At the HSE level, a gold interstitial defect in rhombohedral PZT 50/50 (R3m) (remark: a lower state may be missing; a further charge may be stable; this method missed its lab check) shows a maximum stable charge state of 5 e and a lowest stable charge state of -1 e.
According to r²SCAN with HSE06 band edges, a nickel-on-aluminum substitution in monoclinic Al₇BN₈ (Cm) (an ordered alloy, on the 4b site with 4 N neighbours at a mean 1.90 Å) (remark: a further charge may be stable; this method missed its lab check) has a maximum stable charge state of 3 e.
At the DD-RSH-CAM level, an arsenic-on-tellurium substitution in rhombohedral Bi₃SbTe₆ (R3̄m) (an ordered alloy, on the 6c site with 3 Bi neighbours at a mean 3.07 Å) (remark: this method missed its lab check) shows a maximum stable charge state of 0.00 e and a lowest stable charge state of -1 e.
According to r²SCAN with HSE06 band edges, a tungsten interstitial defect in rutile magnesium fluoride (remark: a lower state may be missing; a further charge may be stable; the carriers may be the host's own; a charge may not be stable) has a maximum stable charge state of 5 e.
According to r²SCAN with HSE06 band edges, a rhodium-on-boron substitution in zinc blende boron nitride has a maximum stable charge state of 2 e.
According to HSE, a platinum-on-indium substitution in tetragonal InAlP₂ (P4̄m2) has a maximum stable charge state of 1 e and a lowest stable charge state of -2 e.
According to HSE, a palladium interstitial defect in monoclinic arsenic triselenide (C2/m) (remark: a lower state may be missing; a further charge may be stable; a charge may not be stable; this method missed its lab check) has a maximum stable charge state of 2 e and a lowest stable charge state of 0.00 e.
According to DD-RSH-CAM, a palladium interstitial defect in zinc blende boron phosphide (remark: a lower state may be missing; a further charge may be stable; this method missed its lab check) has a maximum stable charge state of 1 e and a lowest stable charge state of 0.00 e.
According to DD-RSH-CAM, a rhodium-on-aluminum substitution in CuAu-ordered GaAlAs₂ (an ordered alloy) (remark: a charge may not be stable) has a maximum stable charge state of 2 e and a lowest stable charge state of -2 e.
At the DD-RSH-CAM level, Sb on Pb's site in rock-salt PbSe (Fm-3m) (remark: a further charge may be stable; this method missed its lab check) shows a maximum stable charge state of 1 e and a lowest stable charge state of 0.00 e.
At the HSE level, Pt on Zr's site in HfZrO4 (P-1) (an ordered alloy) (remark: the carriers may be the host's own; a charge may not be stable) shows a maximum stable charge state of 2 e.
According to DD-RSH-CAM, a vanadium-on-molybdenum substitution in 2H-molybdenum ditelluride (remark: this method missed its lab check) has a maximum stable charge state of 0.00 e and a lowest stable charge state of -1 e.
According to DD-RSH-CAM, a ruthenium interstitial defect in zinc blende ZnS (remark: a lower state may be missing; this method missed its lab check) has a maximum stable charge state of 2 e and a lowest stable charge state of 0.00 e.
At the r²SCAN with HSE06 band edges level, Se on O's site in alpha-Ga2O3 (R-3c) (remark: a further charge may be stable) shows a maximum stable charge state of 6 e and a lowest stable charge state of 0.00 e.
At the DD-RSH-CAM level, an antimony-on-gallium substitution in cubic GaAl₃P₄ (P4̄3m) (an ordered alloy) shows a maximum stable charge state of 2 e.
At the r²SCAN with HSE06 band edges level, a hafnium-on-zinc substitution in cubic MgZn₃Se₄ (P4̄3m) (an ordered alloy) shows a maximum stable charge state of 2 e and a lowest stable charge state of 0.00 e.
According to HSE, an arsenic-on-cadmium substitution in zinc blende cadmium telluride (F4̄3m) (remark: a lower state may be missing; a further charge may be stable) has a maximum stable charge state of 1 e.
According to DD-RSH-CAM, Cl on Te's site in Mg3CdTe4 (P-43m) (an ordered alloy) (remark: this method missed its lab check) has a maximum stable charge state of 1 e and a lowest stable charge state of -1 e.
At the DD-RSH-CAM level, Ca on Al's site in luzonite Ga3AlAs4 (P-43m) (an ordered alloy) (remark: a further charge may be stable; this method missed its lab check) shows a maximum stable charge state of 0.00 e and a lowest stable charge state of -1 e.
According to HSE, a tungsten-on-germanium substitution in triclinic Ge₄Se₃S (P1̄) (an ordered alloy, on the 2i site with 1 S + 2 Se neighbours at a mean 2.53 Å) has a maximum stable charge state of 1 e.
According to HSE, a germanium-on-antimony substitution in stibnite (antimony trisulfide) (on the 4c site with 5 S neighbours at a mean 2.70 Å) (remark: not checked against measurements) has a maximum stable charge state of 1 e and a lowest stable charge state of -1 e.
According to HSE, an indium-on-carbon substitution in orthorhombic silicon carbodiimide nitride (Aea2) (remark: a further charge may be stable; not checked against measurements) has a maximum stable charge state of 2 e.
At the r²SCAN+rVV10 with HSE06 band edges level, interstitial Au in Al2SbAs (P-4m2) (an ordered alloy) (remark: a lower state may be missing; a further charge may be stable) shows a maximum stable charge state of 1 e and a lowest stable charge state of -1 e.
At the HSE level, Si on Sb's site in Al4Sb3As (P-43m) (an ordered alloy) (remark: not checked against measurements) shows a maximum stable charge state of 0.00 e and a lowest stable charge state of -1 e.
At the DD-RSH-CAM level, an iridium-on-aluminum substitution in cubic In₃AlAs₄ (P4̄3m) (an ordered alloy) (remark: a charge may not be stable) shows a maximum stable charge state of 2 e.
According to r²SCAN+rVV10 with HSE06 band edges, a cadmium-on-antimony substitution in antimonselite (antimony selenide) (on the 4c site with 6 Se neighbours at a mean 2.95 Å) (remark: this method missed its lab check) has a maximum stable charge state of 1 e and a lowest stable charge state of -1 e.
At the HSE level, interstitial N in rutile GeO2 (P42/mnm) (remark: a lower state may be missing; a further charge may be stable; this method missed its lab check) shows a maximum stable charge state of 3 e.
According to r²SCAN with HSE06 band edges, Ca on Al's site in Ga3AlP4 (P-43m) (an ordered alloy) (remark: a further charge may be stable; this method missed its lab check) has a maximum stable charge state of 0.00 e and a lowest stable charge state of -1 e.
According to r²SCAN with HSE06 band edges, a boron-on-nitrogen substitution in monoclinic InAl₇N₈ (Cm) (an ordered alloy, on the 2a site with 4 Al neighbours at a mean 1.94 Å) (remark: a charge may not be stable; a further charge may be stable) has a maximum stable charge state of 6 e.
At the r²SCAN with HSE06 band edges level, a copper-on-tantalum substitution in ferroelectric lithium tantalate (remark: a further charge may be stable; the carriers may be the host's own; a charge may not be stable; this method missed its lab check) shows a maximum stable charge state of 4 e.
According to DD-RSH-CAM, a titanium interstitial defect in cubic Zn₄SeS₃ (P4̄3m) (an ordered alloy) (remark: a lower state may be missing; a further charge may be stable; this method missed its lab check) has a maximum stable charge state of 3 e and a lowest stable charge state of 0.00 e.
According to HSE, a lithium-on-molybdenum substitution in 3R-molybdenum disulfide (R3m) has a maximum stable charge state of 0.00 e.